DFT results

the dissociation of adsorbed MoF6 into adsorbed MoF5 and F on O-precovered Mo(110) (10.7 O atoms per nm²) (lateral cell area: 1.12 nm²) was studied in harmonic transition-state theory on optB88-vdW//rev-vdW-DF2 (remark: the same calculation in rev-vdW-DF2 missed its lab check on clean surfaces' barriers; the layer rearranges into a higher form than its reference, and a lower one may exist; an adsorbed state may be short-lived; the layer has a lower arrangement that the search missed), where its log₁₀ of the forward rate constant k_f (s⁻¹) at 200 °C equals 9.3, its log₁₀ of the forward rate constant k_f (s⁻¹) at 300 °C equals 9.9 and its log₁₀ of the forward rate constant k_f (s⁻¹) at 400 °C equals 10.3.
the reaction Rh(CH2CHCHCH2)(Cp)* → Rh(CH2CHCCH2)(Cp)* + H* on Rh(111) precovered with 10.2 O per nm² (lateral cell area: 1.57 nm²) was studied in harmonic transition-state theory on r²SCAN+rVV10//rev-vdW-DF2 (remark: the same calculation in rev-vdW-DF2 missed its lab check on clean surfaces' barriers; an adsorbate's ring lies on the surface, and has nearly left its metal; the slab's lower magnetic state isn't used; may be too fast, as any rise to the separated fragments isn't counted), where its log₁₀ of the forward rate constant k_f (s⁻¹) at 200 °C equals -2.0, its log₁₀ of the forward rate constant k_f (s⁻¹) at 300 °C equals 1.0 and its log₁₀ of the forward rate constant k_f (s⁻¹) at 400 °C equals 3.0.
Within harmonic transition-state theory on r²SCAN+rVV10//rev-vdW-DF2, the elementary step Ir(acac)(CO)2* → Ir(CH3C(O)CC(CH3)O)(CO)2* + H* on B-precovered Ir(111) (23.0 B/nm²) (1.61 nm² cell, acac: acetylacetonate) (remark: the same calculation in rev-vdW-DF2 missed its lab check on clean surfaces' barriers; the layer has a lower arrangement that the search missed; the search may have missed a lower arrangement of the layer; may be too fast, as any rise to the separated fragments isn't counted) is found to have a log₁₀ of the forward rate constant k_f (s⁻¹) at 200 °C of -11.0, a log₁₀ of the forward rate constant k_f (s⁻¹) at 300 °C of -6.6, a log₁₀ of the forward rate constant k_f (s⁻¹) at 400 °C of -3.5 and a log10 of the reactive sticking probability at 300 °C of -2.4.
Within harmonic transition-state theory on rev-vdW-DF2, SiClN(CH3)2(ads) → SiN(CH3)2(ads) + Cl(ads) on CoSi2(110) with mixed Co/Si termination (remark: this method missed its lab check on barriers) is found to have a log₁₀ of the forward rate constant k_f (s⁻¹) at 200 °C of 10.1, a log₁₀ of the forward rate constant k_f (s⁻¹) at 300 °C of 10.8, a log₁₀ of the forward rate constant k_f (s⁻¹) at 400 °C of 11.3 and a lg(k_rev/s⁻¹) at 300 °C, site-normalised, unit coverages of 6.5.
the reaction RuCp2* → Ru(cyclo[CCHCHCHCH])(Cp)* + H* on Ru(10-15) precovered with 8.9 CO per nm² (lateral cell area: 1.69 nm²) was studied in harmonic transition-state theory on RPBE//rev-vdW-DF2 (remark: an adsorbate's ring lies on the surface, and has nearly left its metal; may be too fast, as any rise to the separated fragments isn't counted; the reactant is unbound in this method, so this means little), where its log₁₀ of the forward rate constant k_f (s⁻¹) at 200 °C equals 3.8, its log₁₀ of the forward rate constant k_f (s⁻¹) at 300 °C equals 5.4 and its log₁₀ of the forward rate constant k_f (s⁻¹) at 400 °C equals 6.6.
the reaction Al(CH3)3Cl* + Cu* → Al(CH3)2Cl* + Cu(CH3)* on Al/Cu-terminated η2-CuAl(001) (axes b < c < a) was studied in harmonic transition-state theory on RPBE//rev-vdW-DF2, where its 200 °C forward rate constant per site at unit coverages, log10(k/s⁻¹) equals 8.0, its 300 °C forward rate constant per site at unit coverages, log10(k/s⁻¹) equals 9.0, its 400 °C forward rate constant per site at unit coverages, log10(k/s⁻¹) equals 9.7 and its lg(k_rev/s⁻¹) at 300 °C, site-normalised, unit coverages equals 3.7.
Within harmonic transition-state theory on RPBE//rev-vdW-DF2, the reaction SiHCl3* → SiCl3* + H* on Si-terminated NiSi2(111) precovered with 7.8 CO per nm² (1.15 nm² cell) (remark: the surface itself rearranges; the layer rearranges into a lower form than its reference; the layer has a lower arrangement that the search missed; counts from the reactant's rearranged layer; the top may be too high, as its layer is in a higher form than the reactant's; the layer is metastable; only an estimate, as no saddle converged; may be too fast, as any rise to the separated fragments isn't counted; the reactant is unbound in this method, so this means little) is found to have a log₁₀ of the forward rate constant k_f (s⁻¹) at 200 °C of 1.2, a log₁₀ of the forward rate constant k_f (s⁻¹) at 300 °C of 3.0 and a log₁₀ of the forward rate constant k_f (s⁻¹) at 400 °C of 4.3.
the reaction MoH2Cp2* → MoH2(Cp)* + (Cp)* on Si-terminated tetragonal MoSi2(112) precovered with 6.1 Cl per nm² (lateral cell area: 1.65 nm²) was studied in harmonic transition-state theory on RPBE//rev-vdW-DF2 (remark: the surface itself rearranges; includes a transfer of charge that depends on the cell, and is probably overstated; the layer rearranges into a higher form than its reference, and a lower one may exist; the search may have missed a lower arrangement of the layer; may include a further rebuilding of the surface; DFT didn't follow the whole path; may be too fast, as any rise to the separated fragments isn't counted), where its log₁₀ of the forward rate constant k_f (s⁻¹) at 200 °C equals -35.6, its log₁₀ of the forward rate constant k_f (s⁻¹) at 300 °C equals -27.2 and its log₁₀ of the forward rate constant k_f (s⁻¹) at 400 °C equals -21.2.
the reaction Ni(CH2CHCH2)(Cp)* → Ni(CH2CHCH2)* + (Cp)* on Al/Ni-terminated NiAl(110) precovered with 5.3 CH3 per nm² (lateral cell area: 0.94 nm²) was studied in harmonic transition-state theory on RPBE//rev-vdW-DF2 (remark: the saddle has no imaginary mode on a rigid slab; a lower path may have been missed; DFT didn't follow the whole path; may be too fast, as any rise to the separated fragments isn't counted; the reactant is unbound in this method, so this means little), where its log₁₀ of the forward rate constant k_f (s⁻¹) at 200 °C equals -9.0, its log₁₀ of the forward rate constant k_f (s⁻¹) at 300 °C equals -5.3 and its log₁₀ of the forward rate constant k_f (s⁻¹) at 400 °C equals -2.7.
Within harmonic transition-state theory on r²SCAN+rVV10//rev-vdW-DF2, the reaction CH2C(O)CHC* → CH2CCHC* + O* on Al-terminated Ni2Al3(10-11) (remark: the same calculation in rev-vdW-DF2 missed its lab check on barriers) is found to have a log₁₀ of the forward rate constant k_f (s⁻¹) at 200 °C of -1.2, a log₁₀ of the forward rate constant k_f (s⁻¹) at 300 °C of 1.4, a log₁₀ of the forward rate constant k_f (s⁻¹) at 400 °C of 3.3 and a lg(k_rev/s⁻¹) at 300 °C, site-normalised, unit coverages of -4.6.
CH3CH(ads) → CH2CH(ads) + H(ads) on HfN(100) with mixed Hf/N termination was studied in harmonic transition-state theory on RPBE//rev-vdW-DF2, where its log₁₀ of the forward rate constant k_f (s⁻¹) at 200 °C equals 5.8, its log₁₀ of the forward rate constant k_f (s⁻¹) at 300 °C equals 7.0, its log₁₀ of the forward rate constant k_f (s⁻¹) at 400 °C equals 7.8 and its lg(k_rev/s⁻¹) at 300 °C, site-normalised, unit coverages equals 4.5.